Relaxed structures from a DFT study of the reaction SiH2(g) + CH3* → CH2(SiH3)* (insertion in a surface bond) at a surface Si atom on otherwise H-covered 4H-SiC(11-20); a neighbouring C bears H

They can include metastable forms, forms that only their symmetry keeps from distorting, and reference structures, such as a clean host or a free molecule. Many lattices were held, and may come from another functional. Learned potentials proposed many of the starting structures, and made any amorphous part.

A slab (41 C, 36 H and 41 Si atoms), relaxed in r2SCAN+rVV10 with the first 32 atoms held:
118
Lattice="10.6518 0 0 0 10.0684 0 0 0 25" pbc="T T F"
H 0.185 2.021 6
H 5.511 2.021 6
H 3.736 4.538 6
H 9.062 4.538 6
H 1.59 7.055 6
H 6.916 7.055 6
H 3.365 9.572 6
H 8.691 9.572 6
H 3.172 2.25 6.335
H 8.498 2.25 6.335
H 1.397 4.767 6.335
H 6.723 4.767 6.335
H 3.929 7.284 6.335
H 9.255 7.284 6.335
H 0.379 9.801 6.335
H 5.704 9.801 6.335
Si 2.663 0 7.217
Si 7.989 0 7.217
C 2.663 1.89 7.217
C 7.989 1.89 7.217
Si 0.888 2.517 7.217
Si 6.213 2.517 7.217
C 0.888 4.407 7.217
C 6.213 4.407 7.217
Si 4.438 5.034 7.217
Si 9.764 5.034 7.217
C 4.438 6.924 7.217
C 9.764 6.924 7.217
Si 0.888 7.551 7.217
Si 6.213 7.551 7.217
C 0.888 9.441 7.217
C 6.213 9.441 7.217
Si 5.316 0.004 8.737
Si 10.643 0.004 8.737
C 5.324 1.895 8.742
C 10.65 1.895 8.742
Si 3.554 2.522 8.739
Si 8.88 2.522 8.738
C 8.88 4.403 8.744
Si 1.785 5.038 8.739
Si 7.109 5.039 8.738
C 1.777 6.929 8.742
C 7.103 6.93 8.741
Si 3.546 7.555 8.737
Si 8.873 7.556 8.738
C 3.546 9.437 8.744
C 8.872 9.437 8.744
C 3.555 4.403 8.751
Si 2.658 0.005 10.276
Si 7.983 0.003 10.276
C 2.664 1.899 10.274
C 7.987 1.896 10.271
Si 0.89 2.521 10.277
Si 6.215 2.521 10.275
C 0.895 4.407 10.275
C 6.215 4.407 10.273
Si 4.443 5.038 10.29
Si 9.771 5.039 10.275
C 4.438 6.929 10.27
C 9.766 6.931 10.271
Si 0.886 7.554 10.276
Si 6.211 7.555 10.275
C 0.884 9.441 10.271
C 6.208 9.442 10.271
Si 5.318 0.005 11.808
Si 10.643 0.002 11.806
C 5.322 1.894 11.811
C 10.646 1.89 11.809
Si 3.554 2.523 11.813
Si 8.88 2.525 11.804
C 3.552 4.406 11.849
C 8.876 4.405 11.806
Si 1.781 5.039 11.815
Si 7.111 5.04 11.803
C 1.78 6.927 11.811
C 7.108 6.928 11.808
Si 3.549 7.562 11.801
Si 8.874 7.559 11.806
C 3.549 9.441 11.809
C 8.874 9.44 11.812
Si 2.652 0.005 13.332
Si 7.985 0.019 13.336
C 2.636 1.876 13.308
C 7.972 1.891 13.314
Si 0.885 2.519 13.332
Si 6.222 2.529 13.327
C 0.848 4.381 13.304
C 6.198 4.391 13.306
Si 9.76 5.048 13.33
C 4.467 6.937 13.299
C 9.781 6.92 13.312
Si 0.881 7.556 13.331
Si 6.215 7.567 13.327
C 0.908 9.417 13.306
C 6.242 9.428 13.307
Si 4.463 5.071 13.364
H 3.152 2.22 14.211
H 8.479 2.264 14.213
H 1.339 4.73 14.221
H 6.726 4.732 14.211
H 3.966 7.315 14.203
H 9.275 7.289 14.214
H 0.396 9.764 14.216
H 5.727 9.765 14.219
H 0.201 2.052 14.573
H 5.53 2.055 14.564
H 9.077 4.58 14.569
H 1.568 7.088 14.571
H 6.894 7.09 14.569
H 3.34 9.614 14.572
H 8.672 9.623 14.575
C 3.788 4.715 15.097
H 2.889 5.295 15.307
H 3.644 3.685 15.422
H 4.656 5.093 15.721
H 3.647 7.315 16.476
Si 4.319 6.222 17.298
H 2.986 5.631 17.724

A slab (41 C, 36 H and 41 Si atoms), relaxed in r2SCAN+rVV10 with the first 32 atoms held:
118
Lattice="10.6518 0 0 0 10.0684 0 0 0 25" pbc="T T F"
H 0.185 2.021 6
H 5.511 2.021 6
H 3.736 4.538 6
H 9.062 4.538 6
H 1.59 7.055 6
H 6.916 7.055 6
H 3.365 9.572 6
H 8.691 9.572 6
H 3.172 2.25 6.335
H 8.498 2.25 6.335
H 1.397 4.767 6.335
H 6.723 4.767 6.335
H 3.929 7.284 6.335
H 9.255 7.284 6.335
H 0.379 9.801 6.335
H 5.704 9.801 6.335
Si 2.663 0 7.217
Si 7.989 0 7.217
C 2.663 1.89 7.217
C 7.989 1.89 7.217
Si 0.888 2.517 7.217
Si 6.213 2.517 7.217
C 0.888 4.407 7.217
C 6.213 4.407 7.217
Si 4.438 5.034 7.217
Si 9.764 5.034 7.217
C 4.438 6.924 7.217
C 9.764 6.924 7.217
Si 0.888 7.551 7.217
Si 6.213 7.551 7.217
C 0.888 9.441 7.217
C 6.213 9.441 7.217
Si 5.316 0.005 8.737
Si 10.643 0.004 8.737
C 5.323 1.895 8.741
C 10.65 1.895 8.742
Si 3.554 2.523 8.74
Si 8.88 2.522 8.738
C 8.88 4.403 8.744
Si 1.785 5.038 8.74
Si 7.109 5.039 8.738
C 1.777 6.929 8.742
C 7.103 6.93 8.74
Si 3.546 7.555 8.738
Si 8.873 7.556 8.737
C 3.546 9.437 8.744
C 8.872 9.437 8.744
C 3.555 4.404 8.754
Si 2.658 0.006 10.276
Si 7.982 0.004 10.275
C 2.664 1.9 10.276
C 7.986 1.896 10.271
Si 0.891 2.521 10.276
Si 6.213 2.521 10.274
C 0.896 4.407 10.276
C 6.214 4.407 10.271
Si 4.441 5.037 10.297
Si 9.772 5.038 10.275
C 4.438 6.929 10.271
C 9.767 6.931 10.27
Si 0.887 7.554 10.275
Si 6.21 7.555 10.273
C 0.885 9.441 10.27
C 6.208 9.442 10.27
Si 5.318 0.005 11.807
Si 10.642 0.001 11.803
C 5.321 1.894 11.811
C 10.644 1.889 11.807
Si 3.554 2.527 11.816
Si 8.879 2.525 11.803
C 8.874 4.406 11.805
Si 1.783 5.037 11.818
Si 7.107 5.039 11.8
C 1.781 6.925 11.812
C 7.108 6.928 11.802
Si 3.55 7.559 11.802
Si 8.873 7.559 11.803
C 3.549 9.439 11.809
C 8.873 9.44 11.811
C 3.555 4.409 11.863
Si 2.65 0.004 13.328
Si 7.985 0.02 13.335
C 2.631 1.873 13.306
C 7.972 1.891 13.312
Si 0.882 2.518 13.329
Si 6.222 2.531 13.325
C 0.841 4.379 13.303
C 6.202 4.393 13.302
Si 9.754 5.047 13.33
C 4.469 6.94 13.301
C 9.779 6.919 13.31
Si 0.878 7.556 13.327
Si 6.218 7.568 13.321
C 0.906 9.415 13.305
C 6.243 9.428 13.306
Si 4.465 5.071 13.4
H 3.143 2.215 14.211
H 8.48 2.265 14.212
H 1.334 4.722 14.22
H 6.75 4.722 14.197
H 3.969 7.333 14.197
H 9.273 7.293 14.21
H 0.394 9.763 14.214
H 5.727 9.765 14.218
H 0.198 2.049 14.571
H 5.532 2.059 14.564
H 9.069 4.588 14.573
H 1.564 7.089 14.571
H 6.909 7.089 14.554
H 3.335 9.614 14.572
H 8.672 9.624 14.574
C 3.799 4.704 15.127
H 3.647 3.639 15.325
H 2.829 5.198 15.254
H 6.228 4.81 16.501
Si 4.85 5.362 16.533
H 4.932 6.843 16.479
H 4.233 4.988 17.83

A slab (41 C, 36 H and 41 Si atoms), relaxed in r2SCAN+rVV10 with the first 32 atoms held:
118
Lattice="10.6518 0 0 0 10.0684 0 0 0 25" pbc="T T F"
H 0.185 2.021 6
H 5.511 2.021 6
H 3.736 4.538 6
H 9.062 4.538 6
H 1.59 7.055 6
H 6.916 7.055 6
H 3.365 9.572 6
H 8.691 9.572 6
H 3.172 2.25 6.335
H 8.498 2.25 6.335
H 1.397 4.767 6.335
H 6.723 4.767 6.335
H 3.929 7.284 6.335
H 9.255 7.284 6.335
H 0.379 9.801 6.335
H 5.704 9.801 6.335
Si 2.663 0 7.217
Si 7.989 0 7.217
C 2.663 1.89 7.217
C 7.989 1.89 7.217
Si 0.888 2.517 7.217
Si 6.213 2.517 7.217
C 0.888 4.407 7.217
C 6.213 4.407 7.217
Si 4.438 5.034 7.217
Si 9.764 5.034 7.217
C 4.438 6.924 7.217
C 9.764 6.924 7.217
Si 0.888 7.551 7.217
Si 6.213 7.551 7.217
C 0.888 9.441 7.217
C 6.213 9.441 7.217
Si 5.316 0.005 8.737
Si 10.643 0.004 8.737
C 5.323 1.895 8.741
C 10.65 1.895 8.742
Si 3.554 2.522 8.739
Si 8.88 2.522 8.738
C 8.881 4.403 8.744
Si 1.785 5.038 8.74
Si 7.109 5.039 8.737
C 1.777 6.929 8.742
C 7.103 6.93 8.742
Si 3.546 7.555 8.737
Si 8.873 7.556 8.738
C 3.546 9.437 8.743
C 8.872 9.437 8.744
C 3.555 4.403 8.752
Si 2.658 0.005 10.276
Si 7.982 0.004 10.276
C 2.664 1.899 10.275
C 7.986 1.896 10.271
Si 0.89 2.52 10.276
Si 6.214 2.521 10.275
C 0.895 4.407 10.276
C 6.215 4.407 10.272
Si 4.442 5.038 10.291
Si 9.772 5.038 10.276
C 4.438 6.929 10.271
C 9.766 6.931 10.271
Si 0.886 7.554 10.276
Si 6.211 7.555 10.274
C 0.884 9.441 10.271
C 6.208 9.442 10.271
Si 5.317 0.005 11.807
Si 10.642 0.002 11.805
C 5.322 1.894 11.811
C 10.645 1.89 11.806
Si 3.554 2.522 11.814
Si 8.88 2.524 11.803
C 8.877 4.405 11.807
Si 1.78 5.036 11.818
Si 7.112 5.039 11.8
C 1.78 6.925 11.812
C 7.107 6.928 11.807
Si 3.547 7.561 11.8
Si 8.873 7.559 11.805
C 3.548 9.439 11.808
C 8.873 9.44 11.811
C 3.552 4.406 11.853
Si 2.649 0.004 13.33
Si 7.985 0.02 13.336
C 2.632 1.872 13.303
C 7.972 1.892 13.313
Si 0.882 2.515 13.333
Si 6.221 2.529 13.327
C 0.847 4.379 13.307
C 6.2 4.392 13.301
Si 9.759 5.046 13.333
C 4.466 6.938 13.302
C 9.779 6.918 13.312
Si 0.878 7.556 13.329
Si 6.216 7.569 13.325
C 0.906 9.415 13.306
C 6.241 9.429 13.308
Si 4.466 5.07 13.366
H 3.137 2.187 14.225
H 8.481 2.263 14.213
H 1.335 4.72 14.229
H 6.731 4.732 14.203
H 3.962 7.322 14.2
H 9.273 7.291 14.213
H 0.397 9.764 14.217
H 5.725 9.769 14.218
H 0.191 2.038 14.564
H 5.528 2.063 14.567
H 9.072 4.583 14.572
H 1.564 7.087 14.571
H 6.895 7.092 14.567
H 3.339 9.615 14.569
H 8.67 9.623 14.575
C 3.833 4.729 15.12
H 3.771 3.623 15.298
H 2.898 5.24 15.342
H 4.603 5.122 15.792
H 1.484 3.699 16.542
Si 2.776 2.979 16.901
H 3.209 4.065 17.867

A slab (41 C, 36 H and 41 Si atoms), relaxed in r2SCAN+rVV10 with the first 32 atoms held:
118
Lattice="10.6518 0 0 0 10.0684 0 0 0 25" pbc="T T F"
H 0.185 2.021 6
H 5.511 2.021 6
H 3.736 4.538 6
H 9.062 4.538 6
H 1.59 7.055 6
H 6.916 7.055 6
H 3.365 9.572 6
H 8.691 9.572 6
H 3.172 2.25 6.335
H 8.498 2.25 6.335
H 1.397 4.767 6.335
H 6.723 4.767 6.335
H 3.929 7.284 6.335
H 9.255 7.284 6.335
H 0.379 9.801 6.335
H 5.704 9.801 6.335
Si 2.663 0 7.217
Si 7.989 0 7.217
C 2.663 1.89 7.217
C 7.989 1.89 7.217
Si 0.888 2.517 7.217
Si 6.213 2.517 7.217
C 0.888 4.407 7.217
C 6.213 4.407 7.217
Si 4.438 5.034 7.217
Si 9.764 5.034 7.217
C 4.438 6.924 7.217
C 9.764 6.924 7.217
Si 0.888 7.551 7.217
Si 6.213 7.551 7.217
C 0.888 9.441 7.217
C 6.213 9.441 7.217
Si 5.316 0.004 8.737
Si 10.642 0.004 8.737
C 5.323 1.895 8.742
C 10.65 1.895 8.742
Si 3.554 2.522 8.739
Si 8.88 2.522 8.738
C 8.881 4.403 8.745
Si 1.785 5.038 8.74
Si 7.109 5.039 8.738
C 1.777 6.929 8.742
C 7.103 6.93 8.742
Si 3.546 7.555 8.737
Si 8.873 7.556 8.738
C 3.546 9.437 8.743
C 8.872 9.437 8.744
C 3.555 4.403 8.752
Si 2.657 0.005 10.275
Si 7.982 0.003 10.276
C 2.664 1.899 10.273
C 7.986 1.896 10.271
Si 0.89 2.52 10.276
Si 6.214 2.52 10.275
C 0.895 4.407 10.276
C 6.215 4.407 10.272
Si 4.442 5.038 10.291
Si 9.771 5.038 10.277
C 4.438 6.929 10.271
C 9.766 6.93 10.272
Si 0.886 7.554 10.276
Si 6.211 7.555 10.274
C 0.884 9.441 10.271
C 6.208 9.442 10.271
Si 5.318 0.005 11.806
Si 10.642 0.001 11.805
C 5.321 1.894 11.811
C 10.644 1.889 11.807
Si 3.554 2.522 11.812
Si 8.879 2.524 11.804
C 8.876 4.405 11.809
Si 1.78 5.037 11.818
Si 7.11 5.039 11.802
C 1.78 6.925 11.813
C 7.108 6.927 11.807
Si 3.548 7.561 11.8
Si 8.874 7.558 11.806
C 3.548 9.439 11.807
C 8.873 9.439 11.812
C 3.553 4.407 11.852
Si 2.649 0.004 13.327
Si 7.985 0.02 13.336
C 2.632 1.872 13.299
C 7.971 1.891 13.314
Si 0.883 2.516 13.331
Si 6.22 2.528 13.329
C 0.847 4.379 13.306
C 6.198 4.391 13.306
Si 9.759 5.044 13.336
C 4.468 6.938 13.301
C 9.78 6.917 13.313
Si 0.879 7.555 13.331
Si 6.217 7.568 13.325
C 0.906 9.414 13.306
C 6.241 9.428 13.307
Si 4.465 5.071 13.366
H 3.141 2.194 14.213
H 8.479 2.263 14.214
H 1.326 4.72 14.233
H 6.73 4.73 14.207
H 3.963 7.32 14.199
H 9.275 7.289 14.214
H 0.398 9.764 14.217
H 5.725 9.768 14.217
H 0.194 2.04 14.565
H 5.526 2.061 14.567
H 9.078 4.58 14.578
H 1.567 7.088 14.572
H 6.896 7.092 14.567
H 3.34 9.617 14.567
H 8.67 9.622 14.576
C 3.797 4.722 15.112
H 3.639 3.643 15.275
H 2.901 5.325 15.272
H 4.573 5.062 15.804
H 2.641 2.18 16.408
Si 2.276 3.537 17.008
H 3.557 3.56 17.827

A slab (41 C, 36 H and 41 Si atoms), relaxed in r2SCAN+rVV10 with the first 32 atoms held:
118
Lattice="10.6518 0 0 0 10.0684 0 0 0 25" pbc="T T F"
H 0.185 2.021 6
H 5.511 2.021 6
H 3.736 4.538 6
H 9.062 4.538 6
H 1.59 7.055 6
H 6.916 7.055 6
H 3.365 9.572 6
H 8.691 9.572 6
H 3.172 2.25 6.335
H 8.498 2.25 6.335
H 1.397 4.767 6.335
H 6.723 4.767 6.335
H 3.929 7.284 6.335
H 9.255 7.284 6.335
H 0.379 9.801 6.335
H 5.704 9.801 6.335
Si 2.663 0 7.217
Si 7.989 0 7.217
C 2.663 1.89 7.217
C 7.989 1.89 7.217
Si 0.888 2.517 7.217
Si 6.213 2.517 7.217
C 0.888 4.407 7.217
C 6.213 4.407 7.217
Si 4.438 5.034 7.217
Si 9.764 5.034 7.217
C 4.438 6.924 7.217
C 9.764 6.924 7.217
Si 0.888 7.551 7.217
Si 6.213 7.551 7.217
C 0.888 9.441 7.217
C 6.213 9.441 7.217
Si 5.316 0.004 8.737
Si 10.643 0.004 8.738
C 5.324 1.895 8.742
C 10.65 1.895 8.743
Si 3.554 2.522 8.739
Si 8.88 2.522 8.738
C 8.881 4.403 8.744
Si 1.785 5.038 8.739
Si 7.109 5.039 8.737
C 1.777 6.929 8.742
C 7.103 6.93 8.741
Si 3.546 7.555 8.737
Si 8.873 7.556 8.738
C 3.546 9.437 8.744
C 8.872 9.437 8.744
C 3.555 4.403 8.751
Si 2.658 0.005 10.276
Si 7.982 0.003 10.276
C 2.664 1.898 10.275
C 7.987 1.896 10.272
Si 0.891 2.52 10.277
Si 6.215 2.52 10.275
C 0.895 4.407 10.275
C 6.215 4.407 10.272
Si 4.442 5.038 10.29
Si 9.772 5.039 10.276
C 4.438 6.929 10.271
C 9.766 6.931 10.271
Si 0.886 7.554 10.276
Si 6.212 7.555 10.275
C 0.884 9.441 10.271
C 6.208 9.442 10.271
Si 5.319 0.004 11.808
Si 10.643 0.001 11.806
C 5.322 1.894 11.811
C 10.646 1.89 11.809
Si 3.554 2.522 11.813
Si 8.88 2.524 11.804
C 3.551 4.405 11.849
C 8.877 4.405 11.807
Si 1.78 5.039 11.815
Si 7.112 5.04 11.801
C 1.78 6.926 11.812
C 7.108 6.928 11.806
Si 3.549 7.561 11.803
Si 8.873 7.559 11.805
C 3.549 9.44 11.809
C 8.874 9.44 11.812
Si 2.652 0.005 13.332
Si 7.985 0.019 13.337
C 2.636 1.876 13.308
C 7.973 1.891 13.313
Si 0.885 2.518 13.332
Si 6.223 2.528 13.327
C 0.848 4.381 13.306
C 6.2 4.391 13.303
Si 9.759 5.048 13.333
C 4.467 6.935 13.301
C 9.781 6.92 13.313
Si 0.88 7.557 13.331
Si 6.217 7.566 13.328
C 0.908 9.417 13.307
C 6.241 9.427 13.308
Si 4.467 5.07 13.359
H 3.15 2.22 14.212
H 8.48 2.262 14.214
H 1.34 4.727 14.223
H 6.728 4.734 14.206
H 3.973 7.309 14.21
H 9.273 7.291 14.213
H 0.396 9.764 14.217
H 5.726 9.765 14.219
H 0.201 2.049 14.572
H 5.533 2.059 14.566
H 9.072 4.584 14.572
H 1.568 7.088 14.571
H 6.902 7.089 14.565
H 3.34 9.614 14.572
H 8.672 9.623 14.575
C 3.813 4.704 15.112
H 2.905 5.281 15.298
H 3.678 3.67 15.418
H 4.692 5.118 15.664
H 3.694 7.161 16.624
H 5.529 6.098 17.148
Si 4.036 5.911 17.429
